We ran LDA (VWN) on substitutional Li on the Mn site in a sheet of MnBr2 (x_Li = 25%) and found that its M_tot per cell is 14 μ_B and its maximum local spin moment is 4.186 μ_B.
We ran GGA-PBEsol on a neutral Zn monovacancy in ZnBaAsF in P4/nmm (supercell size: 32 atoms) (remark: doubtful: the moment doesn't fit the electron count, so bands are partly filled on this k-mesh) and found that its M_tot per cell is 0.667 μ_B and its maximum local spin moment is 0.068 μ_B.
We ran DFT-LDA on substitutional Cl on the O site (site 6 of 6) in ZnCaO2 in P3m1 (x_Cl = 4.17%) (remark: doubtful) and found that its M_tot per cell is 0.000 μ_B and its maximum local spin moment is 0.000 μ_B.
We ran GGA-PBEsol on a neutral As-on-Br antisite (site 1 of 2) in CrAsBr in R3m (24-atom cell) (remark: doubtful: the moment doesn't fit the electron count, so bands are partly filled on this k-mesh) and found that its M_tot per cell is 14.52 μ_B and its maximum local spin moment is 2.555 μ_B.
When substitutional As on the S site (site 2 of 3) in Sn4S7Se in R3m (site fraction 1/14) is calculated with PBE+D3 (remark: doubtful: the moment doesn't fit the electron count, so bands are partly filled on this k-mesh), the M_tot per cell is 0.775 μ_B and the maximum local spin moment is 0.143 μ_B.
We ran GGA-PBEsol on a neutral Sc vacancy in ScGaN2 in P3m1 (36-atom cell) and found that its M_tot per cell is 2.999 μ_B and its maximum local spin moment is 0.473 μ_B.
We ran GGA-PBEsol on O substituting for N (site 2 of 4) in GaAl3N4 in Pm (1 in 16) (remark: doubtful: the moment doesn't fit the electron count, so bands are partly filled on this k-mesh) and found that its M_tot per cell is 0.531 μ_B and its maximum local spin moment is 0.060 μ_B.
We ran GGA-PBE on neutral antisite vanadium on the Co sublattice in CoVSi in I-4m2 (biaxial ε_∥ = -1%, (001) plane in the ordered lattice's basis, cell size 24 atoms) (remark: doubtful: the moment doesn't fit the electron count, so bands are partly filled on this k-mesh) and found that its M_tot per cell is 3.535 μ_B and its maximum local spin moment is 1.070 μ_B.
We ran PBEsol+D3 on a neutral Al monovacancy (site 3 of 5) in Al5P4As in R3m (supercell size: 30 atoms) (remark: doubtful: the moment doesn't fit the electron count, so bands are partly filled on this k-mesh) and found that its M_tot per cell is 1.667 μ_B and its maximum local spin moment is 0.167 μ_B.
When substitutional F on the O site (site 2 of 3) in TiZrPb2O6 in I4mm (x_F = 8.33%) is calculated with DFT-LDA (remark: doubtful), the M_tot per cell is 0.500 μ_B and the maximum local spin moment is 0.286 μ_B.
When substitutional Al on the Ge site (site 2 of 2) in Ge3SiO8 in C2 (site fraction 1/6) is calculated with GGA-PBEsol, the M_tot per cell is 1 μ_B and the maximum local spin moment is 0.150 μ_B.
When a neutral Cl monovacancy (3-fold site) in orthorhombic PbCl2 (supercell size: 24 atoms) is calculated with r²SCAN+rVV10, the M_tot per cell is 1 μ_B and the maximum local spin moment is 0.182 μ_B.
We ran GGA-PBEsol on a neutral Si monovacancy in GeSi2O6 in C2 (supercell size: 36 atoms) and found that its M_tot per cell is 4 μ_B and its maximum local spin moment is 0.977 μ_B.
We ran SCAN on substitutional Sc on the Ca site in novgorodovaite (CaCH2O3Cl) (site fraction 1/4) and found that its M_tot per cell is 1 μ_B and its maximum local spin moment is 0.150 μ_B.
We ran PBEsol+D3(BJ) on a neutral Al monovacancy (site 2 of 4) in Al4Ga4P7As in P3m1 (supercell size: 48 atoms) (remark: doubtful) and found that its M_tot per cell is 1 μ_B.
When a neutral Ba monovacancy in TiZrBa2O6 in Fm-3m (supercell size: 40 atoms) is calculated with WC (remark: doubtful: the moment doesn't fit the electron count, so bands are partly filled on this k-mesh), the M_tot per cell is 0.553 μ_B and the maximum local spin moment is 0.027 μ_B.